Calculated properties

According to PBEsol on HSE06 geometries, Rh on Zr's site in monoclinic ZrO2 (P21/c) (charge +1, spin 1, about C1 symmetry, nucleus: Zr with 7 O at 2.03 to 2.32 Å, 3.45 Å from the atom with the most spin) (remark: hardly checked against measurements for such a metal; the isotropic part lacks core polarization) has a Zr-91 spin-dipolar hyperfine constant A_dip (A∥ = A_iso + 2A_dip) of -1.00 MHz.